Crystal, Case, Method, Remark, Result
Al₂SiO₅ glass, "reaction Al-O + NH3 → Al-NH2 + H-O of one molecule with one Al-O bond, at one 1.72 Å bond picked for a low transition state and for a low product, with the attacked Al bonded to 4 O, and the leaving O to 2 Al at an angle of 169° to the bond", r2SCAN on r2SCAN+rVV10 geometries, the same calculation in r2SCAN+rVV10 missed its lab check on reaction energies; a learned potential made the glass; other bonds change too; the search is unsure in glasses with a metal; the attacked bond doesn't fully break, "net reaction energy E_rxn (reference: molecule in vacuum and empty glass matrix, negative values favorable) -0.94 eV"
"clean, distorted cubic TaN(100) surface", "Ti atom (bonded to 4 Cl, and to N and 2 Ta of the surface) of intact adsorbed TiCl4, coverage 0.65 per nm²", r2SCAN on r2SCAN+rVV10 geometries, "the thin slab distorts; the surface is metastable, as it has a lower form", "Bader effective charge of titanium in the ground state 1.57 e; Bader charge on core-ionised Ti, counting the hole's positive charge 1.22 e; ΔN_Bader of the adsorbate (core-hole state minus ground state, overestimates charge transfer) 1.28"
"β-Si₃N₄(0001) (OH: 6.0 nm⁻², NH: 6.0 nm⁻²)", "etch step (*N)2(*NH)SiF + HF(g) → (*N)2SiF2···*NH2 (HF adding across the Si-N back bond (to *NH)), 1.50 nm² cell", HSE06-D3(BJ)//r2SCAN+rVV10, "r2SCAN+rVV10 missed its lab check on barriers; the surface is metastable, as it has a lower form", ΔE‡ relative to the adsorbed reactants 1.41 eV
α-cristobalite SiO2(101) with 4.9 single silanols per nm², "surface O atom (bonded to H and Si, and to Sr of the adsorbate; 0.4 Å below the adsorbate-free surface's top heavy atom) beside intact adsorbed SrCp2, coverage 0.61 per nm²", r2SCAN+rVV10, -, bond length d(O-H) 0.98 Å; bond length d(O-Si) 1.62 Å; r(O_surf–Sr_ads) 2.89 Å
gaseous FeF(CO)2, name: dicarbonylfluoroiron, G0W0@ωB97X-D3(BJ)//ωB97X-D3(BJ), not checked against measurements; a ground state's spin is unsure, "negative of the energy of occupied level 7 relative to vacuum, counted from the highest, degenerate levels grouped 11.3 eV; negative of the energy of occupied level 8 relative to vacuum, counted from the highest, degenerate levels grouped 12.5 eV; negative of the energy of occupied level 9 relative to vacuum, counted from the highest, degenerate levels grouped 13.1 eV; negative of the energy of occupied level 10 relative to vacuum, counted from the highest, degenerate levels grouped 13.2 eV; negative of the energy of occupied level 11 relative to vacuum, counted from the highest, degenerate levels grouped 13.4 eV; negative of the energy of occupied level 12 relative to vacuum, counted from the highest, degenerate levels grouped 13.8 eV"
Cl dopant at the O site of amorphous Ga-Zn-O with cation ratio Ga:Zn = 1:1, "at an O site originally bonded to Ga at 1.83 Å, Ga at 1.88 Å, Zn at 1.99 Å", HISS, a learned potential made the glass; not checked against measurements; one site in one model; one of its charges may have a lower form; includes a lasting rearrangement of the glass, Ec − ε(+1/-1) 0.17 eV
monoclinic HfO₂, "Nb(Hf)-Ca(Hf), charge -2, spin 1/2, about C1 symmetry, nucleus: O with 3 Hf at 2.08 to 2.28 Å and 1 Nb at 2.27 Å, 2.27 Å from the atom with the most spin", HSE06, "the sign means little, as η is near 1", ¹⁷O NQCC -0.95 MHz; ηQ 0.95
MgZnO2 (Pmc21) with W on 3.12% of the Mg sites (6.6×10²⁰ cm⁻³), "ordered alloy, periodic array of neutral dopants, at the undoped r2SCAN lattice, site symmetry m, no spin-orbit coupling", LAK on r2SCAN geometries, "not checked against measurements; another form is close in energy, and other methods may prefer it", energy shift on doping of the lowest component of the split valence band maximum in the majority-spin channel -0.083 eV; spectral weight of the lowest majority-spin VBM-derived level 31 %; energy shift on doping of the second-lowest component of the split valence band maximum in the majority-spin channel 0.035 eV; 2nd-lowest Ev sublevel spectral weight (majority spin) 56 %
amorphous In-Ga-Zn oxide (In:Ga:Zn = 1:1:4), "O atom (bonded to 2 In and 2 Zn at 1.94 to 2.20 Å), defect-free, quenched sample 5", r²SCAN, such values missed their lab check; a learned potential made the glass, nuclear quadrupole coupling constant C_Q of ¹⁷O 3.37 MHz; asymmetry parameter η of the electric field gradient tensor 0.54
bare Ir(111), "surface Ir atom (bonded to 9 Ir, and to In of the adsorbate; level with the adsorbate-free surface's top heavy atom) beside intact adsorbed InCl3, coverage 0.98 per nm²", PBEsol ΔSCF on r2SCAN+rVV10 geometries, "its lab check passed, but had no case like this; at best metastable, as a reacted form is lower", BE(Ir 4f7/2) relative to the Fermi edge with single-line experimental calibration 60.45 eV; ΔBE(Ir 4f7/2) vs. the substrate peak -0.36 eV
clean GaN(11-20), "reaction B(C2H5)3(g) → B(C2H5)2* + C2H5* (dissociative adsorption; B(C2H5)2 goes to the N atom and C2H5 to the Ga atom) at two bonded surface atoms (bare Ga and bare N), 1.14 nm² cell", r2SCAN+rVV10, this method missed its lab check on barriers, barrier height ΔE‡ referenced to the adsorbed reactant state 0.45 eV; TS energy relative to isolated reactants -1.39 eV; reverse barrier 1.09 eV; overall Ea (max. rise from any state to a later state) 0.45 eV
"RuO₄ + 4/3 SiH₄ → Ru + 4/3 SiO + 8/3 H₂O (solid Ru, all other species gaseous)", -, r2SCAN+rVV10//rev-vdW-DF2, "this method missed its lab check, putting depositions too far uphill", "ZPE-uncorrected reaction energy (electronic energies only) -4.85 eV; reaction free energy ΔG(T = 200 °C, pi = 1 bar for each gas) -5.76 eV; reaction free energy ΔG(T = 300 °C, pi = 1 bar for each gas) -6.02 eV; reaction free energy ΔG(T = 400 °C, pi = 1 bar for each gas) -6.28 eV"
Ba-doped rock-salt SrO (8 Ba replacing Sr in 16 formula units), "one quasi-random cell, stress-free, space group P1, pseudocubic axes a ≤ b ≤ c, single domain at 0 K and fixed strain", PBEsol, the same calculation in r2SCAN+rVV10 missed its lab check, lowest principal static dielectric constant 48.4; intermediate principal static dielectric constant 57.6; largest eigenvalue of the static dielectric tensor 78.8
O vacancy near the interface of Al₂O₃ on cation-terminated In₀.₅Ga₀.₅As(001), "1.0 Å into the amorphous Al2O3 from interface 1, the upper cation-terminated (001) face of In0.5Ga0.5As against Al2O3, total charge +2, reaction: H in the O vacancy + H on a nearby anion → the vacancy + H2", r²SCAN, one path at one site in one model; not checked against measurements, "energy barrier from the initial state to the transition state 0.60 eV; reverse barrier 0.32 eV; reaction energy, ΔE 0.28 eV"
interstitial O defect in the near-interface region of an amorphous HfO₂/monolayer MoS₂ stack, "0.2 Å into the monolayer MoS2 from interface 2, bonded to 1 Hf + 1 S at charge 0, bonded to 1 H + 2 Hf at charge -2", HSE06+D3(BJ), one site in one model, "net spin moment of the cell at charge 0 0.00 Bohr magnetons; d_min of the O atom (bond to S, q = 0) 1.474 Å; atomic charge of O in the intrinsic atomic orbital basis, charge state 0 -0.84 e"
an extra Rh atom in amorphous Si2N2O, Fermi level at mid-gap, HSE06 on r2SCAN geometries, not checked against measurements; a learned potential made the glass; no lower charge was tried; the guest binds to a flaw of the glass in some cells, most stable charge state 0.00 e